Computed values

## cubic Sr3NiO4 (space group Pm-3m)
r2SCAN meta-GGA results
misfit strain for the best symmetry-preserving match to Ni(001): 1.2 %
minimum matching area on Ni(001) within 2% lattice mismatch: 24 Å²
epitaxial strain on Ni(001) (best simple symmetry-preserving lattice match): 1.2 %
ε_misfit on Ni(001) (best simple lattice match): 1.2 %

## SrTcO3 (space group Pnma), transition: Néel
r2SCAN linear response, mean field results
mean-field Néel temperature T_N from linear-response theory: 1063 K

## Cr2Al (space group I4/mmm)
r2SCAN meta-GGA results
density ρ: 5.42 g/cc
cohesive energy (E_coh): 3.67 eV/atom
total DOS at the Fermi energy: 0.09 per eV per atom
experiment: density = 5.633 g/cm³ (X-ray)

## monoclinic Li2HfO3 (space group C2/m)
r2SCAN meta-GGA results
net magnetization: 0.00 Bohr magnetons per atom

## tetragonal Ba2Co2O5 (space group P4/mmm)
r2SCAN meta-GGA results
formation enthalpy: -1.97 eV/atom

## CrVO3 (space group P63/mmc)
r2SCAN+U results
density ρ: 4.81 g/cc
energy above the convex hull of competing phases: 142 meV atom⁻¹
total DOS at the Fermi energy: 0.27 per eV per atom

## alpha-YSF (space group P4/nmm)
HSE06 hybrid DFT results
calculated band-gap energy: 2.28 eV

## Mn6NiZnSn (space group Imm2)
r2SCAN meta-GGA results
net magnetization: 0.00 Bohr magnetons per atom